First-principles data

AlTi2N in P63/mmc, MAX phase; r2SCAN meta-GGA; Bader charge of Al on the site beside 6 Ti and 6 Al: -0.80 e; Bader atomic charge on Ti, site with 3 N neighbours: 1.33 e; Bader atomic charge on N, site with 6 Ti neighbours: -1.87 e
α-aluminum(III) oxide in R-3c, C–Cu complex (C_O–Cu_i), charge -1, atom: Al with 5 O at 1.84 to 2.30 Å and 1 C at 1.86 Å, 1.9 Å from the defect; r2SCAN meta-GGA; ground-state q_Bader(Al): 2.46 e; change in Al Bader charge relative to the perfect crystal: -0.06 e
aluminium nitride (AlN), C–Hf complex (C_N–Hf_Al), charge state 0; r2SCAN meta-GGA; ⟨q_Bader⟩ over 3 Al atoms at 2.4 Å from the defect centre: 2.37 e; ⟨q_Bader⟩ over 3 N atoms at 2.5 Å from the defect centre: -2.21 e; ⟨q_Bader⟩ over 5 N atoms at 3.9 Å from the defect centre: -2.40 e; ⟨q_Bader⟩ over 3 Al atoms at 3.9 Å from the defect centre: 2.40 e; Bader charge on a single Al atom at 4.0 Å from the defect centre: 2.40 e; Bader charge on a single Al atom at 5.9 Å from the defect centre: 2.40 e
β-Si3N4(0001) slab terminated by 6.0 OH and 6.0 NH per square nanometer of surface, Al atom (bonded to O and 2 C, and to O of the surface) of intact adsorbed AlMe2(OiPr), adsorption density 0.67 nm⁻²; r²SCAN on r²SCAN+rVV10 geometries (remark: the surface is metastable, as it has a lower form); Bader atomic charge q(Al) in the electronic ground state: 2.36 e; Bader charge of Al with the core hole (hole charge included): 2.56 e; increase in the adsorbate's Bader electron population with the core hole (an overestimate of the charge transfer): 0.15